DFT results

CCSD(T) at the basis limit predicts that the oxidative addition of the H$_{3}$Si–SiH$_{2}$F bond to AlF has an insertion activation energy ΔE‡ of 102.31 kJ mol⁻¹ and a reaction energy ΔE of -47.25 kJ mol⁻¹.